Within HSE06@PBE, a rhombohedral GaInS$_{3}$(10$\bar{1}$0) slab [#155] (film thickness 5.5 Å) is found to have an E$_{vac}$ − E$_{VBM}$ of 7.12 eV. zinc blende GaSb was studied in DFT-PBEsol, where its calculated electronic band gap equals 0.20 eV. Measurements on it find a band gap of 0.67 eV (direct). Within r2SCAN+D3(BJ), a cubic TeZn(110) slab (film thickness 6.4 Å) is found to have a calculated electronic band gap of 1.78 eV. Measurements on bulk TeZn (zinc blende, F-43m) find a band gap of 2.25 eV. A neutral Hf-site vacancy (site 2 of 2) in trigonal Hf$_{5}$N$_{6}$Zr [#157] (36-atom host supercell) was studied in DFT-PBE, where its mean radial displacement of the defect's first coordination shell (positive outward) equals 0.105 angstrom and its maximum atomic displacement in the host lattice equals 0.108 angstrom. A neutral C-site vacancy (site 4 of 4) in monoclinic C$_{4}$CaMg [#8] (24-atom host supercell) was studied in DFT-r2SCAN, where its total spin moment m$_{s}$ of the cell equals 2 Bohr magnetons and its highest spin moment of any atom equals 0.763 Bohr magnetons. A neutral Ge-site vacancy (next to 3 Pb and 1 Si) in rhombohedral Ge$_{2}$PbSi [#160] (relative to the pure elements, supercell of 28 atoms) was studied in MS2 (remark: doubtful: it includes the strain energy of another functional's geometry), where its formation enthalpy equals 0.12 eV. Within DFT (LDA), neutral antisite Ge on the Sc sublattice in trigonal Ge$_{2}$Sc$_{2}$Te$_{5}$ [#164] (relative to the pure elements, supercell of 36 atoms) (remark: doubtful: it includes the strain energy of another functional's geometry) is found to have a formation enthalpy of 2.86 eV. Within DFT-PBE, an orthorhombic BrCu$_{3}$I$_{2}$(100) slab [#44] (film thickness 8.5 Å) is found to have an E$_{vac}$ − E$_{VBM}$ of 4.77 eV.